Computed values

Cu2AlBS4 (#5) by HSE06 => median optical transition energy E_med 7.665 eV
NiAu2Zn3, film with its surfaces parallel to the (101) planes, thickness t ≈ 9 Å (ordered-cell indices) by PBEsol => DOS within ~0.2 eV of EF 0.321 states/eV per atom
TaCoNi2 (#119) by LDA (remark: doubtful: it includes the strain energy of another functional's geometry) => ΔEf -0.32 eV atom⁻¹
Rb2TlBr3 (Immm) by r2SCAN => volume 40.0 A^3/atom
(100) Mg8In3 surface (#12), 9.6 Å thick by LDA => electron work function 3.85 eV
(010) Fe2Zr3Si4 surface (#12), 3.9 Å thick by SevenNet-0 (machine-learned potential) => surface formation energy 2.13 J m⁻²
Ti6CoNi2Pd3 (#65) by EAM (force field) (remark: doubtful: it relaxed to a cell whose proportions differ from the given one's by over 8%) => Hill shear modulus 30.88 GPa, VRH-averaged elastic modulus E 85.71 GPa, highest zone-center phonon frequency of the computed cell 276.2 1/cm, alloy formation enthalpy from the P4/mmm parent compounds Ti2CoPd and Ti2NiPd 0.521 meV per atom, Poisson's ratio (Voigt–Reuss–Hill average) 0.388, polycrystalline P-wave velocity 4.896 km/s
Hf3Cu4SiGe (P-6) by r2SCAN => volume 15.1 A^3/atom